Computed values

## a shorted capacitor of polar (Pca21) HfO2 (111) between Ru(0001) electrodes, 6 cation planes thick, hcp Ru strained to fit the film, abrupt single-domain model, polarization counted from cubic fluorite, with 1/2 O removed for each outermost cation at its top interface, polarized toward the top interface
TASK on r2SCAN+rVV10 geometries results
remark: not checked against measurements
internal electric field along the film normal (positive along the polarization): -1.3 MV/cm

## (001)-oriented polar orthorhombic Hf0.5Zr0.5O2 (space group Pca2_1) between short-circuited oxygen-terminated IrO2(100) electrodes, 10 cation planes thick, ordered alloy, rutile IrO2 strained to fit the film, abrupt single-domain model, polarization counted from cubic fluorite
LDA on r2SCAN+rVV10 geometries results
remark: not checked against measurements; the film became distorted at an interface
internal electric field along the film normal (positive along the polarization): -8.3 MV/cm

## a shorted capacitor of polar (Pca21) Hf0.5Zr0.5O2 (001) between Ti-ended TiN(111) electrodes, 8 cation planes thick, ordered alloy, rock-salt TiN strained to fit the film, single domain, polarization counted from cubic fluorite, with Si in place of all the outermost cations at its top interface, polarized toward the top interface
TASK on r2SCAN+rVV10 geometries results
remark: not checked against measurements; an interface reacted
internal electric field along the film normal (positive along the polarization): -2.9 MV/cm

## (001)-oriented polar orthorhombic Hf0.5Zr0.5O2 (space group Pca2_1) between short-circuited oxygen-terminated RuO2(100) electrodes, 8 cation planes thick, ordered alloy, rutile RuO2 strained to fit the film, abrupt single-domain model, polarization counted from cubic fluorite, with 1/2 O added and 1/2 H added for each outermost cation at its top interface, polarized away from the top interface
PBEsol on r2SCAN+rVV10 geometries results
remark: not checked against measurements; sensitive to spin; the film became distorted at an interface
internal electric field along the film normal (positive along the polarization): -8.4 MV/cm

## Rh(111)/Pca2_1-Hf0.5Zr0.5O2(111)/Rh(111) junction in short circuit, 6 cation planes thick, ordered alloy, fcc Rh strained to fit the film, abrupt single-domain model, polarization counted from cubic fluorite, with 1/2 O added and 1/2 H added for each outermost cation at its top interface, polarized away from the top interface
LDA on r2SCAN+rVV10 geometries results
remark: not checked against measurements
internal electric field along the film normal (positive along the polarization): -0.5 MV/cm

## wurtzite Al0.67Sc0.33N(0001) thin-film capacitor with its top and bottom Pt(111) electrodes shorted together, N = 8 cation planes, ordered alloy, minority cation in zigzag chains, fcc Pt strained to the film, abrupt monodomain model, Nb monolayer substituted for the interfacial electrode plane at the top, polarization directed at the top interface
RPBE on r2SCAN+rVV10 geometries results
remark: not checked against measurements; an electrode reconstructed
internal electric field along the film normal (positive along the polarization): -0.8 MV/cm

## a shorted capacitor of wurtzite Ga0.67Sc0.33N (0001) between B-ended ZrB2(0001) electrodes, 8 cation planes thick, ordered alloy with zigzag chains of the rarer cation, AlB2-type ZrB2 strained to fit the film, abrupt single-domain model
PBEsol on r2SCAN+rVV10 geometries results
remark: not checked against measurements
internal electric field along the film normal (positive along the polarization): 4.9 MV/cm

## polar Pca2_1 Hf0.5Zr0.5O2(001) slab between the (110) faces of two molybdenum electrodes shorted together, 8 cation planes thick, ordered alloy, bcc Mo strained to fit the film, single domain, polarization counted from cubic fluorite, with Sn in place of all the outermost cations at its top interface, polarized away from the top interface
LDA on r2SCAN+rVV10 geometries results
remark: not checked against measurements; an interface reacted
internal electric field along the film normal (positive along the polarization): -5.0 MV/cm

## polar Pca2_1 HfO2(001) slab between the (110) faces of two tungsten electrodes shorted together, 8 cation planes thick, bcc W strained to fit the film, abrupt single-domain model, polarization counted from cubic fluorite, with 1/2 O removed for each outermost cation at its top interface, polarized away from the top interface
RPBE on r2SCAN+rVV10 geometries results
remark: not checked against measurements
internal electric field along the film normal (positive along the polarization): 2.9 MV/cm

## polar Pca2_1 ZrO2(001) slab between the (110) faces of two molybdenum electrodes shorted together, 8 cation planes thick, bcc Mo strained to fit the film, abrupt single-domain model, polarization counted from cubic fluorite, with 1 O removed for each outermost cation at its top interface, polarized away from the top interface
TASK on r2SCAN+rVV10 geometries results
remark: not checked against measurements
internal electric field along the film normal (positive along the polarization): 1.3 MV/cm

## wurtzite Al0.67Sc0.33N(0001) thin-film capacitor with its top and bottom W(110) electrodes shorted together, 8 cation planes thick, ordered alloy with zigzag chains of the rarer cation, bcc W strained to fit the film, abrupt single-domain model, with 1/3 N removed for each outermost cation at its top interface, polarized away from the top interface
PBEsol on r2SCAN+rVV10 geometries results
remark: not checked against measurements
internal electric field along the film normal (positive along the polarization): 2.7 MV/cm

## polar Pca2_1 ZrO2(001) slab between the (111) faces of two rhodium electrodes shorted together, 8-cation-layer monodomain film, abrupt interfaces, face-centered cubic rhodium strained to match, cubic fluorite as the polarization reference
PBEsol on r2SCAN+rVV10 geometries results
remark: not checked against measurements
internal electric field along the film normal (positive along the polarization): 3.7 MV/cm

## WZ Al0.67Sc0.33N(0001) between (0001)-oriented ruthenium plates with no voltage across them, 8 cation planes thick, ordered alloy with zigzag chains of the rarer cation, hcp Ru strained to fit the film, abrupt single-domain model, with 1/3 N added for each outermost cation at its top interface, polarized toward the top interface
TASK on r2SCAN+rVV10 geometries results
remark: not checked against measurements
internal electric field along the film normal (positive along the polarization): 2.9 MV/cm

## polar Pca2_1 ZrO2(001) slab between the (111) faces of two aluminum electrodes shorted together, 8-cation-layer monodomain film, abrupt interfaces, face-centered cubic aluminum strained to match, cubic fluorite as the polarization reference
PBEsol in Quantum ESPRESSO on r2SCAN+rVV10 geometries results
remark: not checked against measurements; the electrode is strained by up to 6.5%
internal electric field along the film normal (positive along the polarization): 1.3 MV/cm

## Ir(111)/Pca2_1-Hf0.5Zr0.5O2(111)/Ir(111) junction in short circuit, 6 cation planes thick, ordered alloy, fcc Ir strained to fit the film, abrupt single-domain model, polarization counted from cubic fluorite, with 1/2 H added for each outermost cation at its top interface, polarized away from the top interface
PBEsol on r2SCAN+rVV10 geometries results
remark: not checked against measurements
internal electric field along the film normal (positive along the polarization): 0.6 MV/cm

## Pt(111)/Pca2_1-Hf0.5Zr0.5O2(111)/Pt(111) junction in short circuit, 6 cation planes thick, ordered alloy, fcc Pt strained to fit the film, abrupt single-domain model, polarization counted from cubic fluorite, with 1 O removed for each outermost cation at its top interface, polarized toward the top interface
TASK on r2SCAN+rVV10 geometries results
remark: not checked against measurements; an electrode reconstructed; the film became polar in the plane at an interface
internal electric field along the film normal (positive along the polarization): -7.9 MV/cm

## (001)-oriented polar orthorhombic HfO2 (space group Pca2_1) between short-circuited nitrogen-terminated WN(0001) electrodes, 8-cation-layer monodomain film, abrupt interfaces, NiAs-type WN electrodes strained to match, cubic fluorite as the polarization reference
LDA on r2SCAN+rVV10 geometries results
remark: not checked against measurements; the electrode is strained by up to 6.7%; an electrode reconstructed
internal electric field along the film normal (positive along the polarization): 17.2 MV/cm

## polar Pca2_1 Hf0.5Zr0.5O2(111) slab between the (0001) faces of two ruthenium electrodes shorted together, 6 cation planes thick, ordered alloy, hcp Ru strained to fit the film, abrupt single-domain model, polarization counted from cubic fluorite, with Sc in place of all the outermost cations and 1/2 O removed for each outermost cation at its top interface, polarized away from the top interface
r2SCAN+rVV10 results
remark: not checked against measurements
internal electric field along the film normal (positive along the polarization): -1.3 MV/cm

## short-circuited capacitor of (001)-oriented monoclinic HfO2 (space group P21/c) with (110)-oriented rhodium electrodes, 8 cation planes, film clamped to the polar phase's lattice, twofold axis a along the polar phase's long axis, fcc Rh strained to the film, abrupt single-domain model
PBEsol on r2SCAN+rVV10 geometries results
remark: not checked against measurements
absolute value of the out-of-plane field E_z in the film: 0.0 MV/cm

## wurtzite Ga0.67Sc0.33N(0001) thin-film capacitor with its top and bottom Mo(110) electrodes shorted together, 8 cation planes thick, ordered alloy with zigzag chains of the minority cation, bcc Mo strained to the film, single domain
LDA on r2SCAN+rVV10 geometries results
remark: not checked against measurements; the electrode is strained by up to 5.2%; an interface reacted
internal electric field along the film normal (positive along the polarization): 0.5 MV/cm

## a shorted capacitor of wurtzite Al0.67Sc0.33N (0001) on Pt(111) and under Au(111), 8 cation planes thick, ordered alloy with zigzag chains of the rarer cation, fcc Pt and fcc Au strained to fit the film, abrupt single-domain model, polarized away from the top interface
r2SCAN+rVV10 results
remark: not checked against measurements
internal electric field along the film normal (positive along the polarization): -1.1 MV/cm

## a shorted capacitor of tetragonal (P4mm) PbZr0.5Ti0.5O3 (001) between Ir(001) electrodes, 17 cation planes thick, ending in PbO, ordered alloy, fcc Ir strained to fit the film, abrupt single-domain model
PBEsol on r2SCAN+rVV10 geometries results
remark: not checked against measurements
internal electric field along the film normal (positive along the polarization): 0.2 MV/cm

## tetragonal (P4mm) KNbO3(001) sandwiched between short-circuited Fe(001) electrodes, thickness 17 cation planes, terminated by KO, body-centered cubic iron strained to match the ferroelectric, abrupt junctions, single-domain state
r2SCAN+rVV10 results
remark: not checked against measurements; sensitive to the k-mesh; carriers spilled into the film in r2SCAN+rVV10, so barriers and fields reflect a pinned band edge, not the interface
internal electric field along the film normal (positive along the polarization): -2.7 MV/cm

## short-circuited capacitor of tetragonal P4mm PbTiO3(001) with Ru-terminated RuAl(001) electrodes, film 16 cation planes thick, bottom/top terminal layers TiO2/PbO, CsCl-type RuAl electrodes adopting the film's in-plane lattice parameter, abrupt, single-domain, polarization directed away from the upper interface
LDA on r2SCAN+rVV10 geometries results
remark: not checked against measurements; the electrode is strained by up to 8.0%; carriers spilled into the film in r2SCAN+rVV10, so barriers and fields reflect a pinned band edge, not the interface
internal electric field along the film normal (positive along the polarization): -1.6 MV/cm